a-SiO$_2$ substrate with 4.1 Si-CH$_3$ sites per square nanometre, MoOCl4 adsorbed, surface cell area 1.45 nm² by transition-state theory on HSE06-D3(BJ)//r2SCAN+rVV10 (remark: not checked against measurements; one patch of a glass that a learned potential made; the slab may have a lower form) -> activation energy for molecular desorption from the Arrhenius equation at 250 °C 0.71 eV, lg(k$_{des}$/s⁻¹), molecular desorption, T = 150 °C 8.3, lg(k$_{des}$/s⁻¹), molecular desorption, T = 250 °C 10.0, lg(k$_{des}$/s⁻¹), molecular desorption, T = 350 °C 11.1, lg(k$_{des}$/s⁻¹), molecular desorption, T = 450 °C 11.8
amorphous Si3N4 with 4.3 NH2 and 4.3 NH per nm², tricarbonyl(1,3-cyclohexadiene)ruthenium adsorbed on a full inhibitor layer of acetylacetone (enol) (bound by Hacac + NH2* → C5H7O2* + NH3; 3.4 per nm²), less one molecule per cell,, 1.16 nm² cell by transition-state theory on r2SCAN+rVV10 (remark: not checked against measurements; one patch of a glass that a learned potential made; the slab has a lower form; with estimated vibrations) -> activation energy for molecular desorption from the Arrhenius equation at 250 °C 0.67 eV, log₁₀ of the Arrhenius prefactor for desorption of the intact molecule, in s⁻¹, at 250 °C 18.1, lg(k$_{des}$/s⁻¹), molecular desorption, T = 150 °C 10.0, lg(k$_{des}$/s⁻¹), molecular desorption, T = 250 °C 11.6, lg(k$_{des}$/s⁻¹), molecular desorption, T = 350 °C 12.6